Calculations on tetragonal Fe1 Nb4 P1 (space group No. 124) with r²SCAN yield a reflectivity at 450 nm of 58 %, a reflectivity at 550 nm of 60 %, a reflectivity at 633 nm of 59 % and a reflectivity at 650 nm of 59 %. With r²SCAN, we obtain for ScGe (space group Cmcm) a reflectivity at 450 nm of 42 %, a reflectivity at 550 nm of 43 %, a reflectivity at 633 nm of 41 % and a reflectivity at 650 nm of 42 %. With r²SCAN, we obtain for BaZn5Ga7 (space group Imm2) a reflectivity at 450 nm of 81 %, a reflectivity at 550 nm of 80 %, a reflectivity at 633 nm of 81 % and a reflectivity at 650 nm of 81 %. Calculations on hexagonal Al1 Ce1 Pd1 (space group No. 189) with r²SCAN yield a reflectivity at 450 nm of 44 %, a reflectivity at 550 nm of 55 %, a reflectivity at 633 nm of 56 % and a reflectivity at 650 nm of 57 %. With r²SCAN, we obtain for tetragonal Ce1 Ni1 P2 (space group No. 119) a reflectivity at 450 nm of 43 %, a reflectivity at 550 nm of 48 %, a reflectivity at 633 nm of 50 % and a reflectivity at 650 nm of 51 %. With r²SCAN, we obtain for Ca2LaScS4 (space group P2/m) a reflectivity at 450 nm of 8 %, a reflectivity at 550 nm of 10 %, a reflectivity at 633 nm of 12 % and a reflectivity at 650 nm of 15 %. Calculations on rhombohedral As3 S1 Sc8 Te4 (space group No. 166) with r²SCAN yield a reflectivity at 450 nm of 29 %, a reflectivity at 550 nm of 31 %, a reflectivity at 633 nm of 32 % and a reflectivity at 650 nm of 33 %. With r²SCAN, we obtain for orthorhombic Ag3 Al8 Sr3 (space group No. 71) a reflectivity at 450 nm of 60 %, a reflectivity at 550 nm of 60 %, a reflectivity at 633 nm of 59 % and a reflectivity at 650 nm of 59 %.